Relaxed structures from a DFT study of interstitial Li at the 30° Shockley partial in C (Fd-3m)

They can include metastable forms and reference structures, such as a clean host or a free molecule. Learned potentials proposed many of the starting structures, and made any amorphous part.

The defect in the dipole's cell (C576Li, charge -1), relaxed in r2SCAN:
577
Lattice="13.4648 -12.3769 0.6472 12.7765 12.3769 -0.4994 0 0 10.0687" pbc="T T T"
C 7.855 5.92 -0.175
C 10.811 3.853 -0.056
C 16.619 4.382 -0.078
C 12.255 5.91 -0.052
C 16.608 5.913 -0.087
C 9.327 6.432 -0.107
C 18.053 6.432 -0.129
C 9.34 7.985 -0.088
C 9.4 1.783 -0.024
C 13.773 1.801 0.009
C 10.846 2.31 -0.017
C 15.209 2.321 -0.014
C 15.179 3.86 -0.046
C 12.265 4.368 -0.044
C 13.709 6.422 -0.049
C 13.718 7.962 -0.033
C 10.816 8.489 -0.038
C 15.169 8.471 -0.042
C 10.856 10.033 0.013
C 15.193 10.01 -0.006
C 12.329 10.547 0.037
C 8.114 -0.292 0.133
C 12.395 -0.261 0.083
C 9.506 0.237 0.076
C 8.14 -1.854 0.205
C 18.378 -4.36 0.305
C 6.734 -3.942 0.311
C 6.733 -2.456 0.303
C 19.849 -2.261 0.344
C 5.278 -4.429 0.374
C 19.853 -3.831 0.375
C 3.85 -1.859 0.469
C 21.383 -1.773 0.594
C 3.885 -0.281 0.561
C 2.505 0.251 0.625
C 2.628 1.816 0.743
C 25.877 -0.262 0.77
C 21.528 -0.204 0.786
C 24.456 0.266 0.805
C 4.128 2.318 0.805
C 20.223 0.447 0.873
C 4.159 3.864 0.864
C 20.238 1.891 1.037
C 21.666 2.382 0.974
C 21.679 3.905 1.001
C 5.642 4.36 0.978
C 7.12 6.447 1.046
C 8.606 3.844 1.14
C 18.788 4.406 1.109
C 18.781 5.927 1.108
C 6.025 -0.436 1.202
C 18.913 -0.182 1.221
C 7.181 1.746 1.155
C 15.95 1.811 1.246
C 8.637 2.295 1.187
C 17.379 2.337 1.198
C 13.001 3.854 1.224
C 17.351 3.874 1.169
C 10.069 4.366 1.18
C 14.448 4.37 1.213
C 10.061 5.914 1.17
C 14.436 5.908 1.205
C 11.525 6.425 1.201
C 15.884 6.422 1.185
C 11.537 7.97 1.221
C 15.888 7.954 1.195
C 13.001 8.48 1.237
C 14.574 -0.255 1.331
C 11.655 0.251 1.332
C 16.005 0.268 1.301
C 11.591 1.795 1.266
C 13.034 2.313 1.257
C 13.036 10.023 1.28
C 14.493 10.538 1.281
C 11.744 -10.544 1.387
C 13.203 -10.029 1.388
C 13.236 -8.486 1.43
C 14.699 -7.975 1.447
C 13.232 -3.859 1.44
C 13.198 -2.318 1.406
C 10.286 -1.816 1.417
C 14.639 -1.798 1.396
C 10.225 -0.272 1.36
C 7.345 0.203 1.351
C 10.346 -7.962 1.468
C 10.351 -6.43 1.479
C 14.71 -6.43 1.465
C 11.798 -5.914 1.459
C 16.174 -5.919 1.496
C 11.786 -4.376 1.45
C 16.165 -4.37 1.484
C 8.884 -3.884 1.495
C 17.627 -3.848 1.522
C 8.859 -2.346 1.464
C 17.587 -2.296 1.466
C 19.025 -1.756 1.462
C 19.116 -6.45 1.62
C 7.454 -5.939 1.559
C 7.449 -4.419 1.555
C 6.008 -1.909 1.55
C 20.594 -4.363 1.689
C 4.556 -3.916 1.657
C 4.572 -2.393 1.672
C 22.078 -3.866 1.806
C 4.737 0.214 1.794
C 22.117 -2.317 1.87
C 23.612 -1.814 1.93
C 1.784 -0.27 1.865
C 0.367 0.259 1.902
C 23.718 -0.251 2.053
C 22.318 0.289 2.108
C 4.864 1.766 2.06
Li 20.327 -0.623 2.248
C 22.364 1.845 2.196
C 6.384 2.248 2.304
C 6.383 3.825 2.287
C 19.51 3.902 2.348
C 20.957 4.41 2.289
C 7.856 5.92 2.343
C 19.526 2.388 2.358
C 7.857 4.356 2.358
C 16.623 4.379 2.438
C 16.611 5.912 2.429
C 9.327 6.432 2.411
C 18.056 6.431 2.387
C 9.341 7.985 2.433
C 18.165 0.289 2.526
C 9.392 1.782 2.496
C 13.777 1.8 2.526
C 18.114 1.833 2.455
C 10.843 2.308 2.501
C 15.214 2.319 2.502
C 10.81 3.851 2.461
C 15.182 3.859 2.471
C 12.265 4.367 2.473
C 12.255 5.909 2.464
C 13.711 6.422 2.468
C 13.72 7.963 2.483
C 10.816 8.489 2.481
C 15.174 8.473 2.473
C 10.856 10.034 2.534
C 15.206 10.015 2.509
C 13.911 -10.55 2.632
C 12.403 -0.261 2.599
C 16.75 -0.24 2.575
C 9.466 0.239 2.606
C 13.835 0.257 2.578
C 12.327 10.547 2.556
C 11.035 -10.021 2.673
C 15.384 -10.035 2.656
C 11.063 -8.48 2.708
C 15.421 -8.492 2.706
C 12.516 -7.969 2.699
C 12.525 -6.428 2.714
C 13.98 -5.915 2.718
C 9.615 -4.39 2.741
C 13.968 -4.373 2.708
C 11.054 -3.866 2.709
C 15.423 -3.856 2.72
C 11.023 -2.326 2.676
C 15.388 -2.312 2.679
C 8.117 -1.836 2.727
C 12.458 -1.805 2.653
C 16.835 -1.783 2.683
C 8.023 -0.301 2.661
C 16.897 -7.988 2.755
C 8.181 -6.446 2.793
C 16.908 -6.437 2.774
C 9.625 -5.923 2.751
C 18.379 -5.925 2.841
C 18.375 -4.364 2.826
C 6.715 -3.9 2.832
C 6.7 -2.355 2.823
C 5.276 -4.421 2.891
C 19.854 -3.845 2.903
C 19.849 -2.306 2.914
C 3.885 -1.858 2.983
C 3.99 -0.301 3.065
C 2.552 0.246 3.124
C 21.426 -1.798 3.16
C 25.872 -0.261 3.291
C 24.453 0.266 3.331
C 2.639 1.811 3.254
C 4.133 2.31 3.317
C 21.57 -0.199 3.419
C 4.162 3.861 3.378
C 21.665 2.382 3.507
C 21.679 3.904 3.523
C 5.643 4.358 3.494
C 20.241 1.881 3.607
C 18.788 4.405 3.631
C 18.781 5.926 3.625
C 7.121 6.444 3.567
C 20.262 0.429 3.722
C 7.159 1.738 3.682
C 8.63 2.289 3.707
C 17.379 2.335 3.72
C 8.602 3.84 3.658
C 13.002 3.854 3.74
C 17.351 3.873 3.688
C 10.068 4.364 3.697
C 14.448 4.37 3.729
C 10.061 5.912 3.687
C 14.436 5.907 3.721
C 11.526 6.424 3.718
C 15.883 6.421 3.701
C 11.539 7.968 3.737
C 15.886 7.952 3.713
C 18.956 -0.206 3.831
C 11.659 0.251 3.84
C 16.007 0.266 3.825
C 11.593 1.795 3.78
C 15.95 1.81 3.766
C 13.035 2.313 3.772
C 13.003 8.48 3.753
C 13.039 10.023 3.795
C 14.497 10.538 3.794
C 11.742 -10.543 3.907
C 13.202 -10.027 3.906
C 13.236 -8.485 3.948
C 13.198 -2.318 3.923
C 10.287 -1.816 3.928
C 14.64 -1.799 3.915
C 10.232 -0.271 3.866
C 14.576 -0.256 3.851
C 7.269 0.201 3.935
C 10.346 -7.963 3.987
C 14.699 -7.974 3.964
C 10.351 -6.43 3.997
C 14.71 -6.43 3.982
C 11.798 -5.915 3.977
C 16.174 -5.918 4.013
C 11.786 -4.376 3.967
C 16.165 -4.37 4.003
C 8.885 -3.885 4.006
C 13.232 -3.86 3.957
C 17.629 -3.847 4.043
C 8.861 -2.346 3.974
C 17.598 -2.296 3.995
C 19.062 -1.754 4.043
C 19.116 -6.452 4.138
C 7.454 -5.94 4.066
C 7.449 -4.42 4.061
C 20.596 -4.369 4.215
C 4.552 -3.92 4.178
C 4.562 -2.4 4.208
C 5.982 -1.906 4.16
C 22.081 -3.871 4.331
C 22.119 -2.32 4.406
C 1.797 -0.271 4.371
C 4.658 0.22 4.377
C 0.378 0.259 4.408
C 23.617 -1.815 4.458
C 5.969 -0.433 4.524
C 23.728 -0.251 4.59
C 4.843 1.775 4.588
C 22.311 0.29 4.663
C 22.367 1.852 4.725
C 6.377 2.259 4.824
C 6.38 3.827 4.806
C 20.955 4.416 4.809
C 19.52 2.392 4.893
C 19.507 3.911 4.876
C 7.857 4.355 4.876
C 7.856 5.917 4.861
C 16.609 5.913 4.945
C 9.329 6.429 4.929
C 18.053 6.431 4.902
C 9.4 1.783 5.01
C 13.774 1.8 5.042
C 18.109 1.835 4.978
C 10.846 2.31 5.016
C 15.21 2.32 5.019
C 10.812 3.852 4.978
C 15.179 3.86 4.987
C 12.266 4.368 4.989
C 16.619 4.381 4.955
C 12.255 5.909 4.981
C 13.71 6.421 4.985
C 9.343 7.98 4.95
C 13.719 7.961 5.001
C 10.82 8.486 4.998
C 15.169 8.471 4.991
C 15.194 10.01 5.028
C 13.917 -10.55 5.146
C 12.396 -0.262 5.116
C 16.748 -0.242 5.102
C 9.506 0.237 5.109
C 13.828 0.256 5.095
C 18.171 0.285 5.06
C 10.863 10.029 5.051
C 12.336 10.545 5.073
C 11.038 -10.019 5.195
C 15.388 -10.036 5.17
C 11.065 -8.479 5.227
C 15.423 -8.493 5.221
C 12.517 -7.968 5.217
C 12.525 -6.428 5.231
C 13.98 -5.915 5.235
C 13.968 -4.373 5.226
C 11.052 -3.865 5.226
C 15.422 -3.857 5.238
C 11.02 -2.325 5.193
C 15.386 -2.313 5.197
C 8.14 -1.854 5.239
C 12.455 -1.805 5.17
C 16.834 -1.787 5.204
C 8.114 -0.292 5.167
C 16.898 -7.989 5.271
C 8.179 -6.437 5.31
C 16.909 -6.436 5.291
C 9.624 -5.92 5.268
C 9.613 -4.387 5.258
C 18.378 -4.361 5.344
C 6.734 -3.942 5.344
C 6.733 -2.456 5.336
C 18.38 -5.924 5.359
C 5.278 -4.429 5.406
C 19.854 -3.831 5.419
C 19.852 -2.255 5.405
C 3.851 -1.859 5.502
C 3.886 -0.281 5.594
C 21.38 -1.766 5.652
C 2.507 0.251 5.659
C 25.891 -0.263 5.806
C 24.478 0.265 5.844
C 2.629 1.816 5.777
C 4.129 2.318 5.839
C 21.522 -0.211 5.915
C 4.16 3.864 5.899
C 21.668 2.387 6.027
C 21.68 3.911 6.042
C 5.642 4.359 6.013
C 20.226 1.913 6.144
C 18.78 4.425 6.146
C 18.776 5.938 6.142
C 7.121 6.446 6.082
C 6.025 -0.436 6.235
C 7.181 1.745 6.189
C 8.637 2.295 6.221
C 17.368 2.343 6.236
C 8.606 3.843 6.174
C 17.345 3.882 6.204
C 10.069 4.365 6.214
C 14.447 4.371 6.247
C 10.062 5.912 6.205
C 14.436 5.908 6.238
C 11.526 6.424 6.236
C 15.883 6.423 6.218
C 15.888 7.955 6.228
C 18.891 -0.205 6.346
C 15.992 0.266 6.34
C 11.591 1.795 6.299
C 15.941 1.813 6.282
C 13.033 2.313 6.29
C 13.001 3.855 6.257
C 11.54 7.967 6.255
C 13.003 8.479 6.271
C 13.04 10.022 6.315
C 14.496 10.537 6.316
C 11.755 -10.542 6.422
C 13.209 -10.027 6.423
C 13.196 -2.318 6.44
C 14.636 -1.8 6.431
C 10.224 -0.272 6.393
C 14.567 -0.255 6.366
C 7.345 0.203 6.385
C 11.654 0.252 6.365
C 13.239 -8.484 6.464
C 10.348 -7.96 6.504
C 14.701 -7.974 6.481
C 10.352 -6.428 6.514
C 14.711 -6.43 6.499
C 11.798 -5.913 6.494
C 16.174 -5.918 6.53
C 11.786 -4.376 6.484
C 16.165 -4.37 6.52
C 8.884 -3.882 6.529
C 13.231 -3.859 6.474
C 8.859 -2.345 6.497
C 17.595 -2.299 6.511
C 10.285 -1.816 6.451
C 19.054 -1.748 6.547
C 20.22 0.439 6.466
C 7.453 -5.934 6.593
C 7.448 -4.416 6.589
C 17.628 -3.847 6.56
C 6.008 -1.909 6.584
C 19.117 -6.451 6.655
C 20.595 -4.365 6.725
C 4.555 -3.915 6.69
C 4.572 -2.392 6.705
C 22.08 -3.868 6.84
C 4.738 0.214 6.829
C 22.113 -2.32 6.901
C 1.79 -0.271 6.9
C 0.377 0.258 6.937
C 23.618 -1.82 6.962
C 23.748 -0.255 7.081
C 22.36 0.274 7.144
C 4.864 1.766 7.094
C 22.388 1.854 7.232
C 6.384 2.248 7.338
C 6.384 3.824 7.321
C 20.956 4.425 7.324
C 19.504 2.453 7.392
C 19.498 3.943 7.385
C 7.857 4.355 7.392
C 7.856 5.918 7.377
C 9.328 6.431 7.445
C 18.052 6.441 7.421
C 9.392 1.782 7.53
C 18.093 1.851 7.489
C 10.843 2.308 7.535
C 15.206 2.322 7.536
C 10.81 3.851 7.495
C 15.177 3.862 7.505
C 12.265 4.367 7.507
C 16.617 4.386 7.472
C 12.255 5.909 7.499
C 16.607 5.917 7.463
C 13.711 6.422 7.503
C 9.341 7.983 7.464
C 13.721 7.963 7.518
C 10.817 8.487 7.514
C 15.174 8.474 7.508
C 15.206 10.015 7.544
C 12.398 -0.26 7.633
C 16.72 -0.24 7.616
C 9.466 0.24 7.64
C 13.826 0.257 7.612
C 18.118 0.287 7.558
C 13.772 1.802 7.56
C 10.857 10.03 7.566
C 12.33 10.545 7.59
C 13.917 -10.55 7.666
C 11.049 -10.016 7.707
C 15.387 -10.035 7.69
C 11.069 -8.476 7.742
C 15.423 -8.492 7.741
C 12.52 -7.966 7.733
C 12.526 -6.427 7.748
C 13.968 -4.373 7.743
C 11.054 -3.865 7.743
C 11.022 -2.325 7.71
C 15.383 -2.314 7.713
C 12.456 -1.805 7.687
C 16.828 -1.786 7.719
C 8.023 -0.301 7.695
C 16.898 -7.987 7.79
C 8.181 -6.436 7.827
C 16.909 -6.435 7.808
C 9.626 -5.918 7.785
C 13.98 -5.914 7.752
C 9.615 -4.387 7.775
C 15.421 -3.857 7.754
C 8.117 -1.835 7.761
C 18.381 -5.923 7.875
C 5.274 -4.416 7.925
C 18.379 -4.36 7.859
C 6.715 -3.897 7.866
C 19.856 -3.83 7.93
C 6.7 -2.353 7.858
C 19.857 -2.26 7.907
C 3.886 -1.858 8.018
C 21.397 -1.776 8.149
C 3.991 -0.301 8.1
C 2.553 0.246 8.16
C 20.261 0.438 8.244
C 25.881 -0.263 8.324
C 2.641 1.811 8.289
C 21.586 -0.22 8.358
C 24.469 0.265 8.358
C 4.134 2.31 8.352
C 4.163 3.861 8.413
C 21.676 2.394 8.523
C 5.643 4.358 8.528
C 20.247 1.913 8.574
C 21.684 3.915 8.553
C 7.12 6.446 8.597
C 7.159 1.738 8.717
C 8.63 2.289 8.741
C 8.602 3.841 8.692
C 17.344 3.884 8.721
C 10.068 4.364 8.732
C 18.78 4.428 8.662
C 10.06 5.913 8.722
C 18.776 5.94 8.659
C 15.882 6.422 8.737
C 15.886 7.953 8.748
C 18.953 -0.196 8.789
C 11.592 1.796 8.815
C 15.939 1.814 8.798
C 13.033 2.314 8.807
C 17.367 2.346 8.751
C 13.001 3.855 8.775
C 14.446 4.371 8.765
C 14.435 5.908 8.756
C 11.526 6.424 8.753
C 11.538 7.969 8.772
C 13.002 8.48 8.788
C 13.038 10.023 8.829
C 14.496 10.538 8.829
C 11.752 -10.542 8.939
C 13.207 -10.027 8.941
C 14.634 -1.799 8.948
C 10.231 -0.27 8.901
C 14.563 -0.254 8.884
C 11.657 0.252 8.875
C 15.985 0.267 8.856
C 13.238 -8.484 8.982
C 10.35 -7.957 9.019
C 14.7 -7.973 8.999
C 10.353 -6.426 9.031
C 14.711 -6.429 9.017
C 11.799 -5.913 9.011
C 16.175 -5.917 9.047
C 11.786 -4.375 9.002
C 16.166 -4.368 9.036
C 8.885 -3.882 9.04
C 13.231 -3.859 8.991
C 8.861 -2.345 9.009
C 13.195 -2.318 8.957
C 17.599 -2.29 9.02
C 10.287 -1.815 8.963
C 19.068 -1.736 9.042
C 7.269 0.202 8.97
C 7.453 -5.934 9.101
C 7.449 -4.416 9.096
C 17.631 -3.843 9.074
C 19.117 -6.451 9.171
C 20.594 -4.365 9.24
C 4.551 -3.918 9.214
C 4.561 -2.399 9.243
C 5.982 -1.905 9.195
C 22.077 -3.867 9.356
C 22.109 -2.319 9.415
C 1.796 -0.271 9.407
C 4.658 0.22 9.413
C 0.377 0.258 9.444
C 23.61 -1.817 9.479
C 5.969 -0.433 9.56
C 23.721 -0.252 9.595
C 22.311 0.284 9.637
C 4.843 1.775 9.623
C 22.368 1.849 9.741
C 6.38 3.828 9.84
C 20.957 4.419 9.837
C 6.377 2.26 9.859
C 19.523 2.403 9.886
C 19.507 3.917 9.886
C 7.856 4.356 9.91
C 18.166 0.299 10.042
C 18.109 1.845 9.993
C 16.738 -0.236 10.112
C 13.826 0.257 10.131
C 13.916 -10.55 10.181
C 11.039 -10.02 10.221
C 15.388 -10.037 10.206
C 11.02 -2.325 10.228
C 15.384 -2.312 10.227
C 12.455 -1.805 10.205
C 16.829 -1.782 10.226
C 11.065 -8.479 10.259
C 15.423 -8.493 10.256
C 12.517 -7.968 10.251
C 16.898 -7.989 10.306
C 8.179 -6.436 10.343
C 12.525 -6.428 10.265
C 16.909 -6.436 10.324
C 9.624 -5.919 10.302
C 13.98 -5.914 10.269
C 9.613 -4.386 10.293
C 13.968 -4.372 10.26
C 11.053 -3.865 10.261
C 15.422 -3.856 10.27
C 18.38 -5.924 10.391
